First-principles data

* TiSiGe (space group P2/c), -3% biaxial strain in the (010) plane: DFT (PBEsol) density of states within about 0.4 eV of the Fermi level 0.371 states/eV per atom, energy relative to the unstrained cell 28.56 meV/atom, mean in-plane stress, positive in tension -11.06 GPa
* Ru4Hf3N7 (space group No. 12): DFT (r2SCAN) density of states within about 0.4 eV of the Fermi level 0.537 states/eV per atom
* V5B6 (space group No. 65), (001) biaxial strain, ε∥ = +2.4%, ε⊥ = 0: TM density of states within about 0.4 eV of the Fermi level 0.400 states/eV per atom
* V2Mo3ZrN6 (space group No. 156): AM05 density of states within about 0.4 eV of the Fermi level 0.445 states/eV per atom
* Pb3Sn3C4Ge2 (space group No. 25): DFT-LDA density of states within about 0.4 eV of the Fermi level 0.152 states/eV per atom
* CoGe4 (space group P3121): hybrid DFT (HSE06) density of states within about 0.4 eV of the Fermi level 0.166 states/eV per atom
* Hf3TiTa4Si4 (space group Amm2), -3% uniaxial strain along [010], other dimensions held: hybrid DFT (HSE06) density of states within about 0.4 eV of the Fermi level 0.345 states/eV per atom
* Co4NbGe6 (space group No. 121): DFT (PBEsol) (remark: doubtful: the average over energy may be far from the value at the Fermi level itself, and can even change the other way) density of states within about 0.4 eV of the Fermi level 0.635 states/eV per atom
* CoMn5Si6 (space group No. 71): BEEF-vdW (remark: not the ground state) density of states within about 0.4 eV of the Fermi level 0.723 states/eV per atom, spin polarisation near the Fermi level 1.79 %, largest spin moment on one atom 1.693 μB
* AgNpCsS3 (space group No. 63), +1.2% (001) biaxial strain: DFT (PBEsol) density of states within about 0.4 eV of the Fermi level 0.997 states/eV per atom, spin polarisation near the Fermi level 100 %, largest spin moment on one atom 2.982 μB, energy relative to the unstrained cell 1.760 meV/atom, mean in-plane stress, positive in tension 0.864 GPa
* Zr4HfAlN6 (space group C2/m), -1% biaxial strain in the (001) plane: HISS density of states within about 0.4 eV of the Fermi level 0.196 states/eV per atom
* VTiZrN4 (space group No. 36): TM density of states within about 0.4 eV of the Fermi level 0.307 states/eV per atom